Computed values

Within ωB97M-V/C-PCM//B3LYP-D4, the aqueous hydrolysis of the Si-O bond of SiF3-OSi(NH2)3 (SiON cluster model) assisted by H3PO4 (3 further explicit waters, etchant at 1 mol/L, associative path) (remark: this method missed its lab check; no saddle was found, so a constrained structure stands in for it) is found to have a ΔG_TS1 relative to the sum of the isolated reactants (Si–O bond making, T = 25 °C) of 21.4 kJ mol⁻¹.

Si–O hydrolysis by H2O(l) in borosilicate glass modeled as the Si(OH)3–OB(OH)2 cluster (3 further explicit waters, in pure water, associative path) was studied in ωB97M-V/C-PCM//B3LYP-D4 (remark: this method missed its lab check; in ωB97M-V/SMD it lies below a neighboring minimum, so is no barrier from that side), where its ΔG_TS1 relative to the sum of the isolated reactants (Si–O bond making, T = 25 °C) equals 45.0 kJ mol⁻¹ and its Gibbs free energy of TS3 (Si-O bond cleavage and H transfer) relative to the separated reactants at 25 °C equals 74.2 kJ mol⁻¹.

the wet-chemical oxidation of SiGe by aqueous peracetic acid as modeled at the Si-H bond of the SiH2(GeH3)-H cluster (3 further explicit waters, etchant at 1 mol/L, multistep oxidation) was studied in LC-ωPBE-D3(BJ)/SMD//B3LYP-D4 (remark: this method missed its lab check; in ωB97M-V/SMD it lies below a neighboring minimum, so is no barrier from that side), where its free energy of activation from the separated reactants to the first transition state at 25 °C (Si–O bond formation with 2 hydrogen transfers) equals 88.8 kJ mol⁻¹.

the aqueous reaction between the OH⁻ anion and GeH3-H that breaks the Ge–H bond (3 further explicit waters, etchant at 1 mol/L, associative path) was studied in LC-ωPBE-D3(BJ)/SMD//B3LYP-D4 (remark: this method missed its lab check; in ωB97M-V/SMD it lies below a neighboring minimum, so is no barrier from that side), where its ΔG_TS1 relative to the sum of the isolated reactants (Ge–O bond making, T = 25 °C) equals 109.4 kJ mol⁻¹.

Within LC-ωPBE-D3(BJ)/SMD//B3LYP-D4, the aqueous cleavage of the Si-O bond of Si(OH)3-OH by water (helped by H3PO4) (3 further explicit waters, etchant at 1 mol/L, associative path) (remark: this method missed its lab check; in ωB97M-V/SMD it lies below a neighboring minimum, so is no barrier from that side) is found to have a free energy of activation from the separated reactants to the first transition state at 25 °C (Si–O bond formation with 2 hydrogen transfers) of 75.2 kJ mol⁻¹, a ΔG of TS2 vs. separated reactants (H transfer, 25 °C) of 72.9 kJ mol⁻¹ and a G(TS3, Si-O breaking) − ΣG(isolated reactants) at 25 °C of 69.2 kJ mol⁻¹.

Within LC-ωPBE-D3(BJ)/SMD//B3LYP-D4, neutral Si–N bond hydrolysis in Si(CH3)(OH)2–NHSiH3 (SiCN cluster model) in water (3 further explicit waters, in pure water, associative path) (remark: this method missed its lab check; in ωB97M-V/SMD it lies below a neighboring minimum, so is no barrier from that side) is found to have a Gibbs free energy of the first transition state (Si-O bond formation and H transfer) relative to the separated reactants at 25 °C of 96.8 kJ mol⁻¹ and a relative Gibbs energy of TS2 at 25 °C (Si-N cleavage and 2 H transfers, separated reactants set to zero) of 92.4 kJ mol⁻¹.

Si–Ge bond oxidation by peracetic acid in water (SiH2(OH)–Ge(GeH3)3 cluster model of SiGe) (3 further explicit waters, etchant at 1 mol/L, multistep oxidation) was studied in PBE0-D3(BJ)/SMD//B3LYP-D4 (remark: this method missed its lab check; in ωB97M-V/SMD it lies below a neighboring minimum, so is no barrier from that side), where its Gibbs free energy of the first transition state (Si-O bond formation and H transfer) relative to the separated reactants at 25 °C equals 62.7 kJ mol⁻¹ and its Gibbs energy ΔG at 25 °C of transition state 2 (2 hydrogen transfers) referenced to infinitely separated reactants equals 55.1 kJ mol⁻¹.

Within r2SCAN-D4/SMD//B3LYP-D4, the aqueous oxidation of the Si-C bond of Si(OSiH3)3-CH3 (a cluster model of a low-k organosilicate) by peracetic acid (3 further explicit waters, etchant at 1 mol/L, multistep oxidation) (remark: this method missed its lab check; in ωB97M-V/SMD it lies below a neighboring minimum, so is no barrier from that side) is found to have a free energy of activation from the separated reactants to the first transition state at 25 °C (Si–O bond formation with 3 hydrogen transfers) of 80.1 kJ mol⁻¹.

the aqueous cleavage of the Ge-Si bond of GeH2(SiH3)-SiH3 (a cluster model of SiGe) by water (helped by F⁻) (3 further explicit waters, etchant at 1 mol/L, direct path with no adduct) was studied in PBE0-D3(BJ)/SMD//B3LYP-D4 (remark: this method missed its lab check; no saddle was found, so a constrained structure stands in for it), where its free energy of TS1 with respect to the isolated reactants at 25 °C (Ge–O bond forming, Ge–Si bond breaking, hydrogen transfer) equals 173.8 kJ mol⁻¹.

Within LC-ωPBE-D3(BJ)/SMD//B3LYP-D4, Si-Ge bond breaking by NH2O⁻(aq) in SiGe modeled as a SiH2(GeH3)-GeH3 cluster (3 further explicit waters, etchant at 1 mol/L, associative path) (remark: this method missed its lab check; no saddle was found, so a constrained structure stands in for it) is found to have a ΔG_TS1 relative to the sum of the isolated reactants (Si–O bond making, T = 25 °C) of 30.7 kJ mol⁻¹.

the aqueous cleavage of the Ge-Ge bond of Ge(GeH3)(OH)2-GeH3 (a cluster model of germanium) by water (helped by ethylenediamine) (3 further explicit waters, etchant at 1 mol/L, associative path) was studied in ωB97M-V/SMD//B3LYP-D4 (remark: this method missed its lab check; in ωB97M-V/SMD it lies below a neighboring minimum, so is no barrier from that side), where its Gibbs free energy of the first transition state (Ge-O bond formation and H transfer) relative to the separated reactants at 25 °C equals 48.9 kJ mol⁻¹.

the aqueous cleavage of the Si-Cl bond of Si(OSiH3)3-Cl (a cluster model of SiO2 with leftover Cl) by F⁻ (3 further explicit waters, etchant at 1 mol/L, associative path) was studied in r2SCAN-D4/SMD//B3LYP-D4 (remark: this method missed its lab check; in ωB97M-V/SMD it lies below a neighboring minimum, so is no barrier from that side), where its ΔG_TS1 relative to the sum of the isolated reactants (Si–F bond making, T = 25 °C) equals 35.7 kJ mol⁻¹.

the aqueous oxidation of the Ge-Si bond of Ge(SiH3)(OH)2-SiH3 (a cluster model of SiGe) by H2O2 (4 further explicit waters, etchant at 1 mol/L, multistep oxidation) was studied in r2SCAN-D4/SMD//B3LYP-D4 (remark: this method missed its lab check; in ωB97M-V/SMD it lies below a neighboring minimum, so is no barrier from that side), where its free energy of activation from the separated reactants to the first transition state at 25 °C (Si–O bond formation with 2 hydrogen transfers) equals 54.8 kJ mol⁻¹.

Within ωB97M-V/SMD//B3LYP-D4, the acetic acid attack in water that cleaves the Si–O bond of a Si(OSiH3)F2-OSiH3 cluster used to model SiO2 (3 further explicit waters, etchant at 1 mol/L, associative path) (remark: this method missed its lab check; in ωB97M-V/SMD it lies below a neighboring minimum, so is no barrier from that side) is found to have a ΔG_TS1 relative to the sum of the isolated reactants (Si–O bond making, T = 25 °C) of 38.8 kJ mol⁻¹.

Within PBE0-D3(BJ)/SMD//B3LYP-D4, Si-Ge bond oxidation in an aqueous medium with H2O2 as the oxidizing agent (SiGe represented by a Si(GeH3)2F-GeH3 cluster) (3 further explicit waters, etchant at 1 mol/L, multistep oxidation) (remark: this method missed its lab check; in ωB97M-V/SMD it lies below a neighboring minimum, so is no barrier from that side) is found to have a Gibbs free energy of the first transition state (Si-O bond formation and H transfer) relative to the separated reactants at 25 °C of 48.9 kJ mol⁻¹.

Within ωB97M-V/C-PCM//B3LYP-D4, the cleavage by aqueous OH⁻ of the P–O bond in the PSG cluster model PO(OH)2-OPO(OH)2 (3 further explicit waters, etchant at 1 mol/L, dissociative path) (remark: this method missed its lab check; no saddle was found, so a constrained structure stands in for it; in ωB97M-V/SMD it lies below a neighboring minimum, so is no barrier from that side) is found to have a Gibbs energy of the first transition state relative to the separated reactants (P-O breaks and 3 H transfers, 25 °C) of -11.2 kJ/mol and a ΔG of TS2 vs. separated reactants (P–O formation, 25 °C) of -9.1 kJ mol⁻¹.

Within ωB97M-V/SMD//B3LYP-D4, peracetic acid (PAA) oxidation of the Si–Si bond of the Si model cluster SiH2(OH)–SiH2F in aqueous solution (3 further explicit waters, etchant at 1 mol/L, multistep oxidation) (remark: this method missed its lab check; in ωB97M-V/SMD it lies below a neighboring minimum, so is no barrier from that side) is found to have a Gibbs free energy of the first transition state (Si-O bond formation and H transfer) relative to the separated reactants at 25 °C of 24.9 kJ mol⁻¹.

Within LC-ωPBE-D3(BJ)/SMD//B3LYP-D4, the aqueous cleavage of the Si-O bond of Si(OH)3-OGe(OH)3 (a cluster model of SiGe's oxide) by water (helped by H3PO4) (3 further explicit waters, etchant at 1 mol/L, associative path) (remark: this method missed its lab check; in ωB97M-V/SMD it lies below a neighboring minimum, so is no barrier from that side) is found to have a ΔG_TS1 relative to the sum of the isolated reactants (Si–O bond making, T = 25 °C) of 63.4 kJ mol⁻¹.

Within PBE0-D3(BJ)/SMD//B3LYP-D4, H3PO4-assisted hydrolysis of the Si–N bond in the silicon nitride cluster model Si(NHSiH3)2F-NHSiH3 in aqueous solution (3 further explicit waters, etchant at 1 mol/L, associative path) (remark: this method missed its lab check; the vibrations don't confirm a saddle) is found to have a ΔG_TS1 relative to the sum of the isolated reactants (Si–O bond making, T = 25 °C) of 41.7 kJ mol⁻¹.

the aqueous reaction of H2O2 with Ge(GeH3)2F-GeH3 (a model cluster for germanium) that oxidizes the Ge–Ge bond (3 further explicit waters, etchant at 1 mol/L, multistep oxidation) was studied in LC-ωPBE-D3(BJ)/SMD//B3LYP-D4 (remark: this method missed its lab check; in ωB97M-V/SMD it lies below a neighboring minimum, so is no barrier from that side), where its free energy of activation from the separated reactants to the first transition state at 25 °C (Ge–O bond formation with 2 hydrogen transfers) equals 75.1 kJ mol⁻¹.

Within PBE0-D3(BJ)/SMD//B3LYP-D4, aqueous Si–O bond cleavage by H2O, assisted by H3PO4, in the low-k organosilicate model cluster Si(OSiH3)2(CH3)-OSiH3 (3 further explicit waters, etchant at 1 mol/L, associative path) (remark: this method missed its lab check; in ωB97M-V/SMD it lies below a neighboring minimum, so is no barrier from that side) is found to have a free energy of activation from the separated reactants to the first transition state at 25 °C (Si–O bond formation with 2 hydrogen transfers) of 101.7 kJ mol⁻¹.

Within PBE0-D3(BJ)/SMD//B3LYP-D4, neutral Ge–Si bond hydrolysis in Ge(SiH3)(OH)2–SiH3 (SiGe cluster model) in water (3 further explicit waters, in pure water, associative path) (remark: this method missed its lab check; in ωB97M-V/SMD it lies below a neighboring minimum, so is no barrier from that side) is found to have a free energy of activation from the separated reactants to the first transition state at 25 °C (Ge–O bond formation with 2 hydrogen transfers) of 90.7 kJ mol⁻¹ and a ΔG(TS3, 2 H transfers) vs. separated reactants at 25 °C of 137.0 kJ mol⁻¹.

the aqueous cleavage of the Si-O bond of Si(OSi(OH)3)2(OH)-OSi(OH)3 (a cluster model of SiO2) by water (3 further explicit waters, in pure water, associative path) was studied in ωB97M-V/SMD//B3LYP-D4 (remark: this method missed its lab check; in ωB97M-V/SMD it lies below a neighboring minimum, so is no barrier from that side), where its Gibbs free energy of the first transition state (Si-O bond formation and H transfer) relative to the separated reactants at 25 °C equals 68.5 kJ mol⁻¹.

Within PBE0-D3(BJ)/SMD//B3LYP-D4, Ge-Sn bond breaking by HF2⁻(aq) in GeSn modeled as a GeH3-SnH3 cluster (3 further explicit waters, etchant at 1 mol/L, direct path with no adduct) (remark: this method missed its lab check; no saddle was found, so a constrained structure stands in for it) is found to have a G_rel of the first TS (Ge-F forming, Ge-Sn breaking) at 25 °C, referenced to the free reactants of 122.8 kJ mol⁻¹ and a ΔG of TS2 vs. separated reactants (Ge–O formation, 25 °C) of 122.9 kJ mol⁻¹.